* hexagonal AuSn(0001) on cubic LaCd(110): r2SCAN+rVV10 work of separation 2.15 J/m², shortest distance across 2.68 Å, contact potential 1.03 eV
* α-Al(111) on α-BiTaO4(010): r2SCAN+rVV10 shortest distance across 1.75 Å, interface dipole 0.849 eV
* NbS2/single-layer ZrSe2 junction: r2SCAN+rVV10 with HSE06 band edges (remark: this method failed a lab check: a barrier's change between two contacts, against spectra) electron barrier 1.03 eV, hole barrier 0.0142 eV
* a-ZrO2 with an AlLu metal gate: DFT-r2SCAN (remark: a learned potential made the glass) work function of the parted electrode 3.23 eV, unrelaxed work of separation 3.64 J/m²